Computed values

Compound, Space group, Case, Theory, Remark, Result
amorphous In-Ga-Zn oxide (In:Ga:Zn = 4:2:3), -, "O atom (bonded to 1 Ga and 3 Zn; to 1 Ga and 2 Zn without the defect; 3.17 Å from the defect) at an O vacancy (charge 0; the missing O was bonded to 1 In, 1 Ga and 1 Zn; nearest metals Ga at 1.6 Å, Zn at 1.7 Å, In at 2.3 Å, In at 3.0 Å and Zn at 3.1 Å)", HSE06 on r2SCAN geometries, "such values missed their lab check; a learned potential made the glass; the sign means little, as η is near 1", ¹⁷O C_Q 3.23 MHz
InGaZnO₄ quenched into the amorphous state at 270 K ps⁻¹, -, "In atom (neighbours O at 2.14, 2.16, 2.25 and 2.27 Å; nearest metal Ga at 3.06 Å; 2.02 Å from the defect) with the most spin in its sphere at an O vacancy holding one H (charge 0; as H on metal; the missing O was bonded to 2 In and 1 Ga; nearest metals In at 2.0 Å, Zn at 2.2 Å, Zn at 2.6 Å, Zn at 2.7 Å and Ga at 2.9 Å)", HSE06 on r2SCAN geometries, not checked against measurements; a learned potential made the glass; it may ionize in a larger cell; this method's Ga and In couplings were 30 to 70% too small in two measured radicals; the isotropic part lacks core polarization, isotropic hyperfine interaction with the indium-115 nucleus 6331 MHz; weakest principal hyperfine coupling to the indium-115 nucleus 6258 MHz; intermediate-magnitude principal value of the ¹¹⁵In hyperfine tensor 6261 MHz; largest-magnitude principal value of the ¹¹⁵In hyperfine tensor 6473 MHz
amorphous In-Ga oxide (In:Ga = 1:2), -, "In atom (bonded to 6 O; to 5 O without the defect; 3.06 Å from the defect) at interstitial H (charge -1; as a hydroxyl; nearest metals Ga at 2.3 Å, Ga at 2.5 Å, In at 2.7 Å, Ga at 2.9 Å and In at 3.1 Å)", LAK on r2SCAN geometries, "such values missed their lab check, which had only other elements; a learned potential made the glass; metals trap two of the electrons, and in HSE06 such forms are almost never as stable as charge +1; the sign means little, as η is near 1", ¹¹⁵In C_Q 221 MHz
amorphous porous organosilicate (SiCOH) with a 2:3 molar ratio of methyl groups to silicon (Si₂₇C₁₈O₄₅H₅₄ structural model), -, "reaction Si-O + HF → Si-F + H-O of one molecule with one Si-O bond, at one 1.62 Å bond picked for a low transition state, with the attacked Si bonded to 3 O and 1 C, and the leaving O to 2 Si at an angle of 136° to the bond", r2SCAN+rVV10, this method missed its lab check on reaction energies; the glass is a bond-switching model, "ΔG_r (T = 25 °C, p_i = 1 bar for every gas) 0.25 eV; ΔG_r (T = 400 °C, p_i = 1 bar for every gas) 0.79 eV; ΔG_r (T = 900 °C, p_i = 1 bar for every gas) 1.48 eV"
gas-phase ion-pair process e⁻ + TaCl(NH₂) → TaCl⁺ + NH₂⁻ + e⁻, -, -, CCSD(T)//ωB97X-D3(BJ), not checked against measurements; a ground state's spin is unsure, thermochemical reaction threshold ΔE(0 K) 11.39 eV
NiSi, Pnma, interstitial C, r2SCAN meta-GGA, -, relaxation volume V_rel calculated with a supercell of 192 lattice sites 9.1 Å^3; d_min(defect–Si) 1.81 angstrom; Bader charge of the C defect atom -2.11 e
breaking of the Si–C bond in Si(CH₂SiH₃)F₂-CH₂SiH₃ (model cluster for SiC or SiCO) by aqueous HF, -, "3 further explicit waters, etchant at 1 mol/L, associative path", r2SCAN-D4/SMD//B3LYP-D4, this method missed its lab check, "ΔG(separated reactants → reactant complex) at 25 °C 31.3 kJ mol⁻¹; ΔG‡(TS1) vs. separated reactants (Si–F formation + H transfer, 25 °C) 39.8 kJ mol⁻¹; ΔG(INT) vs. separated reactants (adduct, 25 °C) 38.5 kJ mol⁻¹; Gibbs free energy of TS2 (Si–C bond cleavage with 2 H transfers) relative to the separated reactants at 25 °C 142.4 kJ mol⁻¹; ΔG(separated reactants → product complex) at 25 °C -52.5 kJ mol⁻¹"
pristine bixbyite In₂O₃(111), -, "etch step F2(g) → F (on 1 In and 1 O) + F (on 2 In) (F2 breaking its F-F bond), 1.78 nm² cell", r2SCAN+rVV10, -, "theoretical electronic gap of the starting thin slab model, counting surface states 1.39 eV; theoretical electronic band gap of the product-adsorbed thin slab, with surface states included 1.39 eV"